Compound & Space group & Case & Functional & Remark & Result & experimental value \\
\hline
orthorhombic Pb₂CdAs₂ & Cmc2₁ & (100) face, 6.7-Å-thick slab & DFT-PBE & - & mean nearest-neighbour (NN) spacing 2.758 angstrom; film thickness (nucleus to nucleus) 5.772 angstrom; shortest interatomic distance 2.537 angstrom & - \\
Co2GeSi & P21 & neutral Si-on-Co antisite (next to 6 Co, 3 Ge and 4 Si), 32-atom cell, from the pure elements & PET-OMat-S (machine-learned potential) & - & formation enthalpy 2.97 eV & - \\
α-SnO & P4/nmm & two-dimensional structure, thickness of 4 layers & r²SCAN+rVV10 & - & theoretical lowest direct band-gap energy E_dir 2.016 eV & bulk SnO (P4/nmm): smallest direct gap = 2.27 eV \\
Au3Cu & Pm-3m & neutral Cu vacancy, 32-atom cell & DFT-PBEsol & - & density of states within about 0.4 eV of the Fermi energy 0.280 states/eV per atom & - \\
CdZn2S2Se & Imm2 & - & DFT-PBEsol & - & heat of formation -0.69 eV/atom & - \\
tetragonal Ta₂WRu & P4/mmm & (110) face, 11.2-Å-thick slab & DFT-PBEsol & - & density of states within about 0.2 eV of the Fermi energy 0.756 states/eV per atom & - \\
1T-PtSe2 & P-3m1 & sheet, 2 layers & r²SCAN+rVV10 & - & ionization potential 5.06 eV & - \\
Sc2YN3 & P-3m1 & (10-10) surface, 11.3 Å film & PET-OMAD-S (machine-learned potential) & - & surface energy 2.97 J m⁻² & - \\
L12 NiPt3 & Pm-3m & Zn substituting for Pt, 16.7% Zn & WC & - & density of states within about 0.4 eV of the Fermi energy 1.094 states/eV per atom; spin polarization near EF -19.57 %; maximum spin magnetic moment on a single atom 0.546 μ_B & - \\
orthorhombic B₄N₃As & Pmm2 & germanium incorporated on the boron sublattice (next to 4 N), Ge doping level: 25% & DFT (LDA) & - & density of states within about 0.4 eV of the Fermi energy 0.112 states/eV per atom & - \\
GaAl4As2P3 & P1 & - & DFT-PBEsol & - & hole effective mass mh* harmonically averaged over directions 0.277 m_0; mixing enthalpy with respect to I4̄ GaAl₄As₅ and I4̄ GaAl₄P₅ 5.032 meV atom⁻¹ & - \\
tetragonal GdFe₂Ge₂ & I4/mmm & - & DFT-PBEsol & - & heat of formation -0.54 eV/atom & - \\
In2GaAs3 & I-4m2 & (100) surface, 8.3 Å film & LAK & - & electron affinity χ 3.78 eV & - \\
monoclinic MgCd₂Se₂S & P2₁ & - & MACE-MPA-0 (machine-learned potential) & - & shear sound speed (polycrystalline) 1.864 km/s; θD^el 205.8 K & - \\
monoclinic CrMnP₂S₆ & C2 & two-dimensional structure, thickness of 2 layers & DFT (LDA) & - & vacuum work function 4.51 eV & - \\
MgInAlO4 & R3m & neutral O interstitial, 28-atom cell, from the pure elements & DFT-PBEsol & - & formation enthalpy 1.74 eV & - \\
trigonal TiSiC₂ & P3m1 & - & optB88-vdW & - & theoretical maximum bandgap in the neighbourhood of the Fermi energy 0.848 eV; theoretical HOMO-LUMO energy gap ΔEHL 0.848 eV & - \\
rhombohedral SnSb₂Te₄ & R3̄m & two-dimensional structure, layer count 1 & DFT (LDA) & - & ionization potential 5.09 eV & - \\
rhombohedral ordered Sc₀.₅Ga₀.₅N & R3̄m & neutral gallium antisite on the scandium site, biaxial ε∥ = +1% in (0001) ({111} in cubic indices), 28 atoms/cell & DFT-PBE & - & average outward movement of the atoms coordinating the defect site -0.050 angstrom; largest displacement of a host atom 0.063 angstrom & - \\
hexagonal ordered LaRu₃Si₀.₅Ge₁.₅ & P6̄m2 & - & PET-OMAD-S (machine-learned potential) & - & ω_max(Γ) of the simulation cell 403.4 1/cm; mixing enthalpy with respect to P6/mmm LaRu₃Ge₂ and P6/mmm LaRu₃Si₂ 1.921 meV atom⁻¹ & - \\
monoclinic Ti₄MoAl₃ & Cm & niobium incorporated on the titanium sublattice (next to 6 Al and 8 Ti), (100) biaxial strain ε∥ = -3% (ordered-cell indexing), 6.25% Nb & DFT-PBEsol & - & a-axis length 10.33 angstrom; unit-cell edge length b 8.850 angstrom; c 2.723 angstrom; ⟨d⟩ from the doped site to its 14 NNs 2.921 angstrom; volumetric strain based on volume per atom -0.066 % & - \\
orthorhombic AuCuSn₂ & Imm2 & (010) face, 10.5-Å-thick slab & DFT-PBEsol & - & surface energy 1.16 J m⁻² & - \\
rhombohedral ordered Mg₀.₈Zn₀.₂O & R3̄m & - & DFT-PBEsol & - & elastic stiffness c13 79.05 GPa; elastic stiffness c33 340.3 GPa; elastic stiffness c44 92.96 GPa & - \\
tetragonal Ba₄Zr₂SnPbO₁₂ & I4/mmm & - & DFT (r2SCAN) & - & heat of formation -2.90 eV/atom & - \\
HfSn4S10 & C2/m & - & hybrid DFT (HSE06) & - & theoretical band gap 1.57 eV & - \\
orthorhombic ordered Ge₀.₅Si₀.₅O₂ & Cmmm & (010) face, 12.4-Å-thick slab & DFT (LDA) & - & electron affinity χ 6.10 eV & - \\
rhombohedral ordered SnS₁.₇₅Se₀.₂₅ & R3m & neutral vacancy on the tin sublattice (next to 6 S), 24-site supercell & DFT (LDA) & doubtful: the moment doesn't fit the electron count, so bands are partly filled on this k-mesh & cell spin magnetic moment 2.689 μ_B; maximum spin magnetic moment on a single atom 0.238 μ_B & - \\
orthorhombic ordered Al₀.₅Ga₀.₅P & Pmmn & - & DFT-PBEsol & - & V/N 16.3 Å³/atom & - \\
hexagonal Ti₂Co₃Ga & P6₃/mmc & - & SevenNet-0 (machine-learned potential) & - & elastic stiffness c44 22.27 GPa; ω_max(Γ) of the simulation cell 340.9 1/cm; ν_VRH 0.396; isotropic aggregate VP 5.759 km/s; shear sound speed (polycrystalline) 2.386 km/s; θD^el 342.3 K & - \\
zinc-blende GaN & - & (110) face, 15.9-Å-thick slab & DFT-PBEsol & - & mean nearest-neighbour (NN) spacing 1.922 angstrom; film thickness (nucleus to nucleus) 14.40 angstrom; shortest interatomic distance 1.844 angstrom & - \\
LiCuO2 & C2/m & - & DFT-PBEsol & - & shortest interatomic distance 1.833 angstrom & - \\
orthorhombic CoNi₃Si₈ & Pmmm & neutral vacancy on the nickel sublattice (site 2 of 2), 24-atom simulation cell, with respect to the elemental phases & AM05 & doubtful: it includes the strain energy of another functional's geometry & formation enthalpy 2.71 eV & - \\